formula & method & remark & electron barrier height [eV] & hole barrier height [eV] \\
\hline
C2/m CoGe(001) on P-3m1 SnSe2(0001) & r2SCAN+rVV10 with HSE06 band edges & this method failed a lab check: a barrier's change between two metals on one substrate & 0.21 & 1.05 \\